When Ti₂NbZn₃ (P4/mmm) is calculated with DFT (r2SCAN), the spectral reflectance R(λ) at 450 nm is 53 %, the spectral reflectance R(λ) at 550 nm is 50 %, the spectral reflectance R(λ) at 633 nm is 51 % and the spectral reflectance R(λ) at 650 nm is 51 %.

When Mg₂RhGa (P6₃/mmc) is calculated with DFT (r2SCAN), the spectral reflectance R(λ) at 450 nm is 55 %, the spectral reflectance R(λ) at 550 nm is 56 %, the spectral reflectance R(λ) at 633 nm is 52 % and the spectral reflectance R(λ) at 650 nm is 53 %.

When Rh₂HfGa (Fm-3m) is calculated with DFT (r2SCAN), the spectral reflectance R(λ) at 450 nm is 40 %, the spectral reflectance R(λ) at 550 nm is 44 %, the spectral reflectance R(λ) at 633 nm is 46 % and the spectral reflectance R(λ) at 650 nm is 46 %.

We ran DFT (r2SCAN) on Sm₃Ru₂Ge₄ (C2/m) and found that its spectral reflectance R(λ) at 450 nm is 44 %, its spectral reflectance R(λ) at 550 nm is 45 %, its spectral reflectance R(λ) at 633 nm is 47 % and its spectral reflectance R(λ) at 650 nm is 47 %.

When L21 ScPd₂In is calculated with DFT (r2SCAN), the spectral reflectance R(λ) at 450 nm is 34 %, the spectral reflectance R(λ) at 550 nm is 31 %, the spectral reflectance R(λ) at 633 nm is 51 % and the spectral reflectance R(λ) at 650 nm is 58 %.

We ran DFT (r2SCAN) on Sr₃PtIn (C2/m) and found that its spectral reflectance R(λ) at 450 nm is 49 %, its spectral reflectance R(λ) at 550 nm is 53 %, its spectral reflectance R(λ) at 633 nm is 55 % and its spectral reflectance R(λ) at 650 nm is 55 %.

When LaNi2Sn2 (P4/nmm) is calculated with DFT (r2SCAN), the spectral reflectance R(λ) at 450 nm is 40 %, the spectral reflectance R(λ) at 550 nm is 43 %, the spectral reflectance R(λ) at 633 nm is 48 % and the spectral reflectance R(λ) at 650 nm is 48 %.

When ScPd₄CuGa₂ (P4/mmm) is calculated with DFT (r2SCAN), the spectral reflectance R(λ) at 450 nm is 48 %, the spectral reflectance R(λ) at 550 nm is 47 %, the spectral reflectance R(λ) at 633 nm is 44 % and the spectral reflectance R(λ) at 650 nm is 44 %.